Within DFT (LDA), TaAl2 (space group P6/mmm) is found to have a density of states within about 0.2 eV of the Fermi energy of 0.660 states/eV per atom and a mean Fermi velocity ⟨vF⟩ of 3.961 10⁵ m/s.